DFT results

Q: What does DFT (PBEsol) give for BeAu2SiTeSe3 (space group P1, #1)?
A: The density is 7.266 g cm⁻³, the mean nearest-neighbor separation is 2.349 Å, the a is 5.879 Å, the b is 5.892 Å, the cell length c is 6.574 Å and the average distance from the Au site to its 4 nearest neighbors is 2.682 Å.

Q: What does DFT (PBEsol) give for Pt2PdNi4 (space group C2/m) (spins alternating (010) planes) (remark: doubtful: a label or description may not fit the structure that was computed)?
A: The density is 13.98 g cm⁻³ and the mean nearest-neighbor separation is 2.504 Å.

Task: estimate the DFT (PBEsol) result for CoPd5 (space group C2/m).
Answer: density 11.68 g cm⁻³, mean nearest-neighbor separation 2.682 Å, a 4.688 Å, b 8.127 Å, cell length c 4.678 Å and β angle of the conventional unit cell 109.4 °

Q: What does DFT (r2SCAN) give for Sr2HgSn (space group P4/mmm, #123) (P4/mmm-type order, 33% pairs of dissimilar atoms)?
A: The density is 6.388 g cm⁻³ and the mean nearest-neighbor separation is 3.456 Å.

Q: What does DFT (PBEsol) give for BaPbUCoO6 (space group P4/nmm, #129)?
A: The density is 8.526 g cm⁻³, the mean nearest-neighbor separation is 2.173 Å, the a is 5.871 Å and the cell length c is 8.333 Å.

Task: estimate the DFT (r2SCAN) result for Hf6PtSn (space group P-3, #147).
Answer: density 14.07 g cm⁻³, mean nearest-neighbor separation 2.793 Å, a 7.720 Å and cell length c 9.499 Å

Task: estimate the DFT (PBEsol) result for TlInCuCl2Br2 (space group Cmmm, #65).
Answer: density 5.754 g cm⁻³, mean nearest-neighbor separation 2.650 Å, a 6.654 Å, b 16.00 Å and cell length c 6.649 Å

Q: What does r2SCAN+D3(BJ) give for CSe2 (space group P42/mnm, #136) (at 6 GPa)?
A: The density is 4.356 g cm⁻³, the mean nearest-neighbor separation is 1.683 Å, the minimum first-shell distance around C is 1.683 Å, the longest center-to-vertex distance in the C coordination polyhedron is 1.683 Å and the volume change is -30.32 %.